Within DFT-r2SCAN, an O atom (bonded to 1 In, 1 Ga and 2 Zn at 1.92 to 2.18 Å) in amorphous InGaZnO$_{4}$ (defect-free, quenched sample 8) (remark: such values missed their lab check; a learned potential made the glass) is found to have a quadrupole coupling C_Q of ¹⁷O of 3.22 MHz and a field-gradient asymmetry η of 0.29.